{"formula": "NiZr4P", "sg": "P4/mcc", "case": "point defect Pt(Ni), 25% Pt substitution", "xc": "r²SCAN-L", "density of states within about 0.4 eV of the Fermi energy [states/eV per atom]": 0.897}
{"formula": "GaZr2Sb3", "sg": "P-4m2", "case": "point defect Nb(Zr), 1 in every 8 substituted", "xc": "r2SCAN", "density of states within about 0.4 eV of the Fermi energy [states/eV per atom]": 0.337}
{"formula": "In2BiSb3Te9", "sg": "P1", "case": "point defect F(i)^×, cell size N_atoms = 30", "xc": "HSE06+D3(BJ)", "density of states within about 0.4 eV of the Fermi energy [states/eV per atom]": 0.253}
{"formula": "Al6Ga2N7P", "sg": "P3m1", "case": "point defect Al(Ga)^× (next to 4 N), cell size N_atoms = 48", "xc": "HSE06", "density of states within about 0.4 eV of the Fermi energy [states/eV per atom]": 0.045}
{"formula": "Zn3Co2Sc3", "sg": "P-62m", "xc": "r²SCAN+rVV10", "density of states within about 0.4 eV of the Fermi energy [states/eV per atom]": 0.776}
{"formula": "Ge2Si5C5Sn2", "sg": "R3m", "case": "point defect Pb(Ge) (site 2 of 2), 1 in every 6 substituted", "xc": "r²SCAN+rVV10", "density of states within about 0.4 eV of the Fermi energy [states/eV per atom]": 0.142}
{"formula": "Ag3SiTe4", "sg": "I-42m", "xc": "r2SCAN", "density of states within about 0.4 eV of the Fermi energy [states/eV per atom]": 0.495}
{"formula": "Zn4PdHf", "sg": "P4/mmm", "case": "point defect Pd(Zn)^× (13-fold site), cell size N_atoms = 24", "xc": "r2SCAN", "density of states within about 0.4 eV of the Fermi energy [states/eV per atom]": 0.452}